DFT results

Q: What does r2SCAN+rVV10 give for SrZrO₃ in the perovskite structure with 1 H_i and 1 Zr-site Y per 8 f.u. (lowest-energy configuration found, zero stress, space group P1) (remark: not checked against measurements)?
A: The mean strontium–ligand distance is 2.654 angstrom, the shortest bond distance involving strontium is 2.422 angstrom, the Sr-site ECoN is 7.4, the greatest distance of any Sr atom from its ideal site is 0.43 angstrom, the mean zirconium–ligand distance is 2.102 angstrom and the shortest bond distance involving zirconium is 1.983 angstrom.